Computed values

| compound | symmetry | system | theory | remark | result |
|---|---|---|---|---|---|
| monoclinic Rb2Pb2Se3 | C2/c | - | r²SCAN | - | magnetic moment 0.00 μB per atom |
| Pb2Mn3O8 | C2/m | - | r²SCAN+rVV10 | - | exfoliation energy 32.46 meV/Å² |
| tetragonal ThSbTe | P4/nmm | - | r²SCAN+rVV10 | - | surface energy of the lowest termination of the easiest face 0.52 J/m²; work function of the lowest termination of the easiest face 3.89 eV |
| ZrGe | Pnma | (110) surface | r²SCAN | - | adsorption energy of whole H2 in r2SCAN -0.35 eV |
| YMnB | Cmcm | - | r²SCAN | - | volume 15.7 Å³ per atom |
| Ca2Nb2O7 | P21 | V on Nb's site | the study of a defect (r²SCAN, along one configuration coordinate) | - | width of the defect's emission band at half its height, at 300 K 0.88 eV; defect's Huang-Rhys factor 23.7 |
| Cu3ScSe3 | R-3 | - | r²SCAN | - | bulk modulus 71 GPa |
| Zr2TaRu5B2 | P4/mbm | (100) surface | PET-MAD, on structures that it relaxed and DFT didn't | on the Zr side of (100), next to Ru and Zr | barrier to splitting adsorbed CO by a learned potential, which relaxed the structures 0.79 eV; transition-state energy for splitting CO by a learned potential, which relaxed the structures -1.97 eV; energy of CO's fragments side by side by a learned potential, which relaxed the structures -4.35 eV |